1. rhombohedral Pb2Hg2SeTe3 (space group R-3m): HSE06 (remark: doubtful: it includes the strain energy of another functional's geometry) energy of formation -0.2 eV per atom
2. InAl3N2P2 (space group Cm): PBEsol energy of formation -0.5 eV per atom
3. hexagonal LaIrZn (space group P-6m2): SOGGA energy of formation -0.4 eV per atom
4. Au4Ni3 (space group I4/mmm): PBEsol energy of formation 0.1 eV per atom
5. monoclinic Pt2Ag5 (space group C2/m): r2SCAN energy of formation 0.0 eV per atom
6. orthorhombic ordered Rb0.75K0.25I (space group Cmmm): LDA energy of formation -2.0 eV per atom
7. monoclinic AgPbBr3 (space group Pm): PBEsol+D3(BJ) (remark: doubtful: it includes the strain energy of another functional's geometry) energy of formation -0.7 eV per atom
8. trigonal Si5Sn (space group P3m1): optPBE-vdW energy of formation 0.1 eV per atom
9. tetragonal Pt3Ni2Cu (space group P4/mmm): r2SCAN (remark: doubtful) energy of formation -0.1 eV per atom
10. CoCuPt8 (space group Cmmm): r2SCAN+rVV10 energy of formation -0.1 eV per atom
11. orthorhombic WV3C4 (space group Pmm2): r2SCAN energy of formation -0.2 eV per atom
12. trigonal YInSe3 (space group P3m1): MACE-MPA-0+D3(BJ) (machine-learned potential) energy of formation -1.2 eV per atom
13. monoclinic Mg2Zn2Se3Te (space group Cm): r2SCAN energy of formation -1.0 eV per atom
14. HgIn4As4S (space group R3m): PBEsol energy of formation -0.2 eV per atom
15. monoclinic BaSr3Sn2S8 (space group C2): PBEsol energy of formation -1.5 eV per atom
16. cubic MgHfIrAl (space group F-43m): RPA@r2SCAN energy of formation -0.7 eV per atom